Calculated properties

compound, system, theory, remark, result
Mo(110) (clean surface), "reaction MoCl5 → MoCl4* + Cl* at a full inhibitor layer of hexafluoroacetylacetone (enol) (bound by Hhfac → C5HO2F6* + ½ H2; 2.6 per nm²), less one molecule per cell,, at a gas pressure of 10 Pa, in a 1.54 nm² simulation cell", transition-state theory on rev-vdW-DF2//r²SCAN+rVV10, not checked against measurements; an upper limit; with estimated vibrations, log10 of the reaction probability per impingement at T = 400 °C 0.0
W(110) (clean surface), "reaction HfCpCl3 → Hf(C5H5)Cl2* + Cl* (HfCpCl3 = trichloro(cyclopentadienyl)hafnium), at a gas pressure of 10 Pa, in a 1.13 nm² simulation cell", transition-state theory on rev-vdW-DF2//r²SCAN+rVV10, this method missed its lab check on sticking probabilities; an upper limit; no saddle was found, log10 of the reaction probability per impingement at T = 250 °C 0.0
gas-phase ligand exchange Ir(acac)(CO)2 + AlCl3 → IrCl(CO)2 + Al(acac)Cl2, acac: acetylacetonate, transition-state theory with Eckart tunneling on ωB97M-V//ωB97X-D3(BJ), "not checked against measurements; in ωB97M-V at 300 °C it's limited by collisions, so only an upper bound; overstated, as the saddle lies below the reactants", log10 of the fraction of collisions leading to reaction at 100 °C (high-pressure limit) 0.0; log10 of the fraction of collisions leading to reaction at 200 °C (high-pressure limit) 0.0; log10 of the fraction of collisions leading to reaction at 300 °C (high-pressure limit) 0.0; log10 of the fraction of collisions leading to reaction at 400 °C (high-pressure limit) -0.1
gas-phase ligand exchange Ti(N(CH3)2)4 + Al(CH3)3 → Ti(N(CH3)2)3(CH3) + Al(N(CH3)2)(CH3)2, -, transition-state theory with Eckart tunneling on ωB97M-V//ωB97X-D3(BJ), "not checked against measurements; overstated, as the saddle lies below the reactants", log10 of the fraction of collisions leading to reaction at 100 °C (high-pressure limit) -7.0; log10 of the fraction of collisions leading to reaction at 200 °C (high-pressure limit) -6.9; log10 of the fraction of collisions leading to reaction at 300 °C (high-pressure limit) -6.8; log10 of the fraction of collisions leading to reaction at 400 °C (high-pressure limit) -6.6